{"formula": "2H-MoSe2 (P63/mmc) with Br on 6.25% of the Se sites (2.0×10²¹ cm⁻³)", "case": "bulk layered crystal, periodic array of neutral dopants, at the undoped r2SCAN+rVV10 lattice, no spin-orbit coupling", "xc": "HSE06 on r²SCAN+rVV10 geometries", "remark": "not checked against measurements; its carriers are neither clearly free nor bound", "doping-induced valence band edge shift (aligned at the host cores) [eV]": -0.068, "VBM spectral weight [%]": 96, "bromine character of the valence band edge [%]": 0.4, "valence band edge spin splitting (minority minus majority) [eV]": 0.128}
{"formula": "amorphous Ta2O5 with 4.7 OH per nm²", "case": "reaction O-H* + Ru(dmpd)2 → O-Ru(dmpd)* + Hdmpd (Ru(dmpd)2 = bis(2,4-dimethylpentadienyl)ruthenium), 1.27 nm² cell, gas at 10 Pa", "xc": "transition-state theory on HSE06-D3(BJ)//r²SCAN+rVV10", "remark": "r2SCAN+rVV10 missed its lab check on sticking probabilities; a higher saddle may lie on the way; an upper limit; one patch of a glass that a learned potential made; the slab has a lower form", "Arrhenius Ea of the reaction from the adsorbed state at 250 °C [eV]": 0.46, "log10 of the forward rate constant from the adsorbed state (s⁻¹) at 250 °C": 8.1, "log10 of the reactive uptake coefficient at 250 °C": 0.0}
{"formula": "bare C54-TiSi2(001) slab", "case": "reaction Mo(MeCp)(CO)2(NO) → Mo(MeCp)(CO)2* + NO* (Mo(MeCp)(CO)2(NO) = dicarbonyl(methylcyclopentadienyl)(nitrosyl)molybdenum), supercell area 1.57 nm², p_gas = 10 Pa", "xc": "transition-state theory on optB88-vdW//r²SCAN+rVV10", "remark": "r2SCAN+rVV10 missed its lab check on sticking probabilities; from a constrained structure, not a true saddle; the adsorbed molecule has a nearly broken bond; the slab has a lower form; with estimated vibrations", "log10 of net reaction events per site per second at 150 °C, disregarding competing reactions": 4.2, "log10 of net reaction events per site per second at 250 °C, disregarding competing reactions": 4.2, "log10 of net reaction events per site per second at 350 °C, disregarding competing reactions": 4.1, "log10 of net reaction events per site per second at 450 °C, disregarding competing reactions": 4.0}
{"formula": "a Ga vacancy with added H near the interface of amorphous HfO2 on amorphous InGa3Zn2O8", "case": "3.0 Å into the amorphous InGa3Zn2O8 from interface 1", "xc": "HISS", "remark": "one site in one model; a metastable level in HSE06; the passivant doesn't stay bonded at the defect; the defect moves or rebonds away from this site; includes a wider rearrangement of the stack; its depth differs with its charge; the same calculation in HSE06 missed its lab check", "+2/+1 CTL referenced to the VBM of amorphous InGa3Zn2O8 [eV]": 1.39}